First-principles data

| compound | symmetry | theory | total magnetic moment per atom [μ_B/atom] |
|---|---|---|---|
| Re2ThSiC | Cmcm | r2SCAN | 0.0 |
| TiBeCs2O4 | Pnma | r2SCAN | 0.0 |
| GeBrF | P21/c | r2SCAN+D4 | 0.0 |
| NaOs2O5Cl2 | I4/mmm | r2SCAN | 0.0 |